Simulation summary

optB88-vdW gives GaAl2BAs4 (P3m1) a formation energy per atom of -0.2 eV/atom. r2SCAN+SOC gives GaAl3P2As2 (R3m) (fixed GaAl3P2Sb2 cell) a calculated band-gap energy of 1.1 eV. PBEsol gives Pb4Se2STe (Cm) (+1% axial strain in the [001] direction) a lowest ω_opt(Γ) (< 0 if imaginary) of 34.46 cm⁻¹. PBEsol predicts that CsAuC2 (P4_2/mmc) (remark: doubtful: two programs disagree under PBEsol) has a lowest ω_opt(Γ) (< 0 if imaginary) of 17.28 cm⁻¹. MACE-MPA-0 (machine-learned potential) predicts that Cr8Al3B (P422) has a bulk elastic modulus of 152 GPa. PBEsol gives Pd2CuSn4 (R-3m) a lowest ω_opt(Γ) (< 0 if imaginary) of 52.99 cm⁻¹. r2SCAN+D3(BJ)-ATM predicts that MgAcGeBr (R-3m) has a volume of 31 Å3/atom. PBEsol predicts that Cs2BiOF5 (I4mm) (fixed Cs2SbOF5 cell) has a calculated band-gap energy of 1.8 eV. r²SCAN gives BaGeP (P-6m2) a bulk resistivity × MFP, basal plane of 13.78 10⁻¹⁶ Ω m² and a c-axis resistivity scaling figure of merit (ρ_0λ) of 31.63 10⁻¹⁶ Ω m². HSE12s gives Sc2AlO (P6_3/mmc) a volume of 16 Å3/atom. PBEsol gives SrNiSeO6 (P312) (under 4 GPa) (remark: doubtful) an average electronic part of the relative permittivity of 5.941 and a direction-averaged n(0) of 2.438. PBEsol predicts that Nb5Fe (Cmmm) has a lowest ω_opt(Γ) (< 0 if imaginary) of 153.7 cm⁻¹.